Simulation summary

Si (Fd-3m), S on Si's site at the coherent twin boundary on (111), charge 0, relative to its site in the bulk by PBEsol on rescaled r2SCAN geometries (VASP) (remark: not checked against measurements) → E_site at d = 1.2 Å from the fault center (hexagonal layer) 0.019 eV, site energy at 2.0 Å from the fault center (cubic stacking) -0.129 eV